Formula & Symmetry & System & Method & Lowest q = 0 optical phonon frequency ν_opt (minus sign if imaginary) [cm^-1] \\
\hline
NiSi2 & Fm-3m & at 2 GPa & GFN1-xTB (tight binding) & 186.1 \\